| crystal | case | theory | remark | result |
|---|---|---|---|---|
| amorphous In-Zn oxide (In:Zn = 5:1) | O atom (neighbours Zn at 1.92 Å (which has 4 O), In at 2.04 Å (4 O), In at 2.04 Å (5 O); 2.53 Å from the defect) at interstitial H (charge -1; as H on metal; nearest metals In at 1.9 Å, In at 2.0 Å, In at 2.9 Å, Zn at 3.1 Å and Zn at 3.4 Å) | r2SCAN | such values missed their lab check; a learned potential made the glass; usually not the lowest form at this charge | ¹⁷O quadrupole coupling C_Q (eQV_zz/h) 4.85 MHz; asymmetry parameter of the nuclear quadrupole interaction 0.33 |
| non-crystalline In–Ga–Zn oxide with [In]:[Ga]:[Zn] = 1:3:2 | O atom (bonded to 3 Ga; 2.89 Å from the defect) at interstitial H (charge +1; as a hydroxyl; nearest metals Ga at 2.4 Å, Zn at 2.6 Å, Ga at 2.7 Å, Ga at 2.9 Å and Zn at 3.0 Å) | r2SCAN | such values missed their lab check; a learned potential made the glass | ¹⁷O quadrupole coupling C_Q (eQV_zz/h) 5.97 MHz; asymmetry parameter of the nuclear quadrupole interaction 0.10 |
| non-crystalline In–Ga–Zn oxide with [In]:[Ga]:[Zn] = 5:1:6 | O atom (neighbours Zn at 1.97 Å (which has 4 O), Zn at 1.97 Å (4 O), Zn at 2.03 Å (5 O), In at 2.26 Å (6 O); 3.99 Å from the defect) at an O vacancy holding one H (charge -1; as H on metal; the missing O was bonded to 4 In; nearest metals In at 1.5 Å, In at 2.1 Å, In at 2.2 Å, In at 2.5 Å and Zn at 3.7 Å) | HSE06 on r2SCAN geometries | such values missed their lab check; a learned potential made the glass; it may ionize in a larger cell; metals trap two of the electrons, and in HSE06 such forms are almost never as stable as charge +1; the sign means little, as η is near 1 | ¹⁷O quadrupole coupling C_Q (eQV_zz/h) -1.82 MHz; asymmetry parameter of the nuclear quadrupole interaction 0.97 |
| a-GaZnO (Ga:Zn = 1:1) | O atom (bonded to 1 Ga and 2 Zn; 2.75 Å from the defect) at an O vacancy (charge 0; the missing O was bonded to 2 Ga and 1 Zn; nearest metals Ga at 1.2 Å, Ga at 1.7 Å, Zn at 2.7 Å, Ga at 3.1 Å and Zn at 3.3 Å) | LAK on r2SCAN geometries | such values missed their lab check; a learned potential made the glass; the sign means little, as η is near 1 | ¹⁷O quadrupole coupling C_Q (eQV_zz/h) -3.28 MHz |
| a-InGaO (In:Ga = 1:2) | O atom (bonded to 3 In and 1 Ga; 2.67 Å from the defect) at interstitial H (charge -1; as H on metal; nearest metals Ga at 1.7 Å, In at 1.9 Å, Ga at 3.1 Å, Ga at 3.2 Å and In at 3.2 Å) | LAK on r2SCAN geometries | such values missed their lab check; a learned potential made the glass; usually not the lowest form at this charge; includes a lasting rearrangement of the glass | ¹⁷O quadrupole coupling C_Q (eQV_zz/h) -1.43 MHz |
| amorphous In-Zn oxide (In:Zn = 1:3) | O atom (bonded to 4 Zn; 3.50 Å from the defect) at interstitial H (charge +1; as a hydroxyl; nearest metals Zn at 2.4 Å, Zn at 2.5 Å, Zn at 2.7 Å, In at 2.8 Å and Zn at 3.0 Å) | LAK on r2SCAN geometries | such values missed their lab check; a learned potential made the glass | ¹⁷O quadrupole coupling C_Q (eQV_zz/h) 2.71 MHz |
| a-GaZnO (Ga:Zn = 1:2) | O atom (bonded to 4 Zn; 2.66 Å from the defect) at interstitial H (charge +1; as a hydroxyl; nearest metals Ga at 2.5 Å, Zn at 2.6 Å, Zn at 2.7 Å, Ga at 2.8 Å and Zn at 3.0 Å) | r2SCAN | such values missed their lab check; a learned potential made the glass; includes a lasting rearrangement of the glass | ¹⁷O quadrupole coupling C_Q (eQV_zz/h) -1.88 MHz; asymmetry parameter of the nuclear quadrupole interaction 0.56 |
| amorphous InGaZnO4 | O atom (bonded to 1 In, 1 Ga and 1 Zn; 3.65 Å from the defect) at an O vacancy holding one H (charge -1; as H on metal; the missing O was bonded to 2 Ga and 1 Zn; nearest metals Ga at 1.4 Å, Zn at 1.9 Å, Ga at 2.3 Å, Ga at 3.0 Å and Zn at 3.4 Å) | LAK on r2SCAN geometries | such values missed their lab check; a learned potential made the glass; it may ionize in a larger cell; metals trap two of the electrons, and in HSE06 such forms are almost never as stable as charge +1 | ¹⁷O quadrupole coupling C_Q (eQV_zz/h) 4.49 MHz |
| non-crystalline In–Ga–Zn oxide with [In]:[Ga]:[Zn] = 1:3:6 | O atom (bonded to 1 Ga and 3 Zn; 2.83 Å from the defect) at an O vacancy (charge +2; the missing O was bonded to 1 Ga and 2 Zn; nearest metals Zn at 2.3 Å, Zn at 2.4 Å, Ga at 2.5 Å, Zn at 2.9 Å and Ga at 3.0 Å) | LAK on r2SCAN geometries | such values missed their lab check; a learned potential made the glass | ¹⁷O quadrupole coupling C_Q (eQV_zz/h) -2.49 MHz |
| a-GaZnO (Ga:Zn = 1:5) | O atom (bonded to 4 Zn at 1.94 to 2.03 Å), melt-quench model no. 3, without defects | r2SCAN with semicore states | such values missed their lab check; a learned potential made the glass | ¹⁷O quadrupole coupling C_Q (eQV_zz/h) 1.97 MHz |
| a-GaZnO (Ga:Zn = 2:1) | O atom (bonded to 2 Ga and 1 Zn; 3.56 Å from the defect) at an O vacancy (charge +2; the missing O was bonded to 2 Ga and 2 Zn; nearest metals Ga at 2.1 Å, Zn at 2.2 Å, Ga at 2.4 Å, Ga at 3.5 Å and Zn at 3.5 Å) | LAK on r2SCAN geometries | such values missed their lab check; a learned potential made the glass; includes a lasting rearrangement of the glass | ¹⁷O quadrupole coupling C_Q (eQV_zz/h) 5.77 MHz |
| amorphous In-Ga-Zn oxide (In:Ga:Zn = 3:1:1) | O atom (bonded to 1 In, 1 Ga and 1 Zn at 1.83 to 2.16 Å), defect-free, quenched sample 6 | r2SCAN with semicore states | such values missed their lab check; a learned potential made the glass | ¹⁷O quadrupole coupling C_Q (eQV_zz/h) 2.96 MHz |
| non-crystalline In–Ga–Zn oxide with [In]:[Ga]:[Zn] = 1:2:1 | O atom (bonded to 2 Ga and 1 Zn; 2.91 Å from the defect) at an O vacancy holding one H (charge +1; as H on metal; the missing O was bonded to 1 In and 2 Ga; nearest metals Ga at 1.8 Å, Ga at 2.2 Å, In at 3.3 Å, In at 3.4 Å and Ga at 3.5 Å) | HSE06 on r2SCAN geometries | such values missed their lab check; a learned potential made the glass | ¹⁷O quadrupole coupling C_Q (eQV_zz/h) 5.84 MHz |
| a-GaZnO (Ga:Zn = 5:1) | O atom (bonded to 3 Ga at 1.86 to 1.90 Å) (the 2nd highest in coupling of 3 such), melt-quench model no. 7, without defects | LAK on r2SCAN geometries | such values missed their lab check; a learned potential made the glass | ¹⁷O quadrupole coupling C_Q (eQV_zz/h) 5.28 MHz |
| a-InZnO (In:Zn = 1:5) | O atom (bonded to 1 In and 3 Zn; 2.13 Å from the defect) at an O vacancy with one H 4.0 Å away (charge -1; as H on metal; the missing O was bonded to 4 Zn; the metals nearest to the vacant site are In at 1.9 Å, Zn at 2.0 Å, Zn at 2.0 Å, Zn at 2.0 Å and In at 3.2 Å) | r2SCAN | such values missed their lab check; a learned potential made the glass; it may ionize in a larger cell; metals trap two of the electrons, and in HSE06 such forms are almost never as stable as charge +1 | ¹⁷O quadrupole coupling C_Q (eQV_zz/h) 1.97 MHz; asymmetry parameter of the nuclear quadrupole interaction 0.86 |
| amorphous In-Ga-Zn oxide (In:Ga:Zn = 3:2:1) | O atom (bonded to 1 In and 2 Ga; 2.56 Å from the defect) at an O vacancy (charge +2; the missing O was bonded to 1 In, 1 Ga and 2 Zn; nearest metals In at 2.2 Å, Zn at 2.3 Å, Ga at 2.5 Å, Zn at 2.6 Å and In at 3.6 Å) | r2SCAN | such values missed their lab check; a learned potential made the glass; includes a lasting rearrangement of the glass | ¹⁷O quadrupole coupling C_Q (eQV_zz/h) -4.68 MHz; asymmetry parameter of the nuclear quadrupole interaction 0.87 |
| a-InZnO (In:Zn = 1:2) | O atom (bonded to 1 In and 3 Zn at 1.93 to 2.21 Å), melt-quench model no. 5, without defects | LAK on r2SCAN geometries | such values missed their lab check; a learned potential made the glass; the sign means little, as η is near 1 | ¹⁷O quadrupole coupling C_Q (eQV_zz/h) -2.02 MHz |
| non-crystalline In–Ga–Zn oxide with [In]:[Ga]:[Zn] = 4:1:1 | O atom (bonded to 3 In; 3.07 Å from the defect) at an O vacancy holding one H (charge -1; as H on metal; the missing O was bonded to 4 In; nearest metals In at 1.9 Å, In at 1.9 Å, In at 2.2 Å, In at 2.7 Å and In at 3.9 Å) | r2SCAN | such values missed their lab check; a learned potential made the glass; it may ionize in a larger cell; metals trap two of the electrons, and in HSE06 such forms are almost never as stable as charge +1 | ¹⁷O quadrupole coupling C_Q (eQV_zz/h) 5.26 MHz; asymmetry parameter of the nuclear quadrupole interaction 0.53 |
| non-crystalline In–Ga–Zn oxide with [In]:[Ga]:[Zn] = 2:3:1 | O atom (bonded to 3 In; 3.91 Å from the defect) at an O vacancy with one H 2.9 Å away (charge -1; as H on metal; the missing O was bonded to 2 In and 2 Ga; the metals nearest to the vacant site are Zn at 0.9 Å, In at 2.2 Å, In at 2.4 Å, Ga at 2.6 Å and Zn at 3.4 Å) | LAK on r2SCAN geometries | such values missed their lab check; a learned potential made the glass; metals trap two of the electrons, and in HSE06 such forms are almost never as stable as charge +1 | ¹⁷O quadrupole coupling C_Q (eQV_zz/h) 4.24 MHz |
| a-InGaO (In:Ga = 1:1) | O atom (bonded to 1 In and 2 Ga; 3.09 Å from the defect) at interstitial H (charge +1; as a hydroxyl; nearest metals Ga at 2.5 Å, In at 2.7 Å, In at 2.7 Å, Ga at 2.8 Å and In at 3.1 Å) | HSE06 on r2SCAN geometries | such values missed their lab check; a learned potential made the glass | ¹⁷O quadrupole coupling C_Q (eQV_zz/h) 5.33 MHz |
| amorphous In-Ga oxide (In:Ga = 2:1) | O atom (bonded to 3 In and 1 Ga; 3.20 Å from the defect) at an O vacancy holding one H (charge +1; as H on metal; the missing O was bonded to 2 In and 1 Ga; nearest metals In at 1.9 Å, Ga at 2.0 Å, In at 2.5 Å, In at 3.4 Å and In at 3.4 Å) | LAK on r2SCAN geometries | such values missed their lab check; a learned potential made the glass | ¹⁷O quadrupole coupling C_Q (eQV_zz/h) 4.13 MHz |
| non-crystalline In–Ga–Zn oxide with [In]:[Ga]:[Zn] = 5:1:3 | O atom (bonded to 1 In, 1 Ga and 1 Zn at 1.83 to 2.08 Å), melt-quench model no. 6, without defects | LAK on r2SCAN geometries | such values missed their lab check; a learned potential made the glass | ¹⁷O quadrupole coupling C_Q (eQV_zz/h) 3.42 MHz |
| a-InZnO (In:Zn = 1:1) | O atom (bonded to 1 In and 3 Zn at 1.90 to 2.13 Å), melt-quench model no. 7, without defects | r2SCAN with semicore states | such values missed their lab check; a learned potential made the glass; the sign means little, as η is near 1 | ¹⁷O quadrupole coupling C_Q (eQV_zz/h) -1.02 MHz |
| non-crystalline In–Ga–Zn oxide with [In]:[Ga]:[Zn] = 2:1:3 | O atom (bonded to 1 Ga and 3 Zn at 1.86 to 2.09 Å), melt-quench model no. 4, without defects | r2SCAN with semicore states | such values missed their lab check; a learned potential made the glass | ¹⁷O quadrupole coupling C_Q (eQV_zz/h) -1.96 MHz |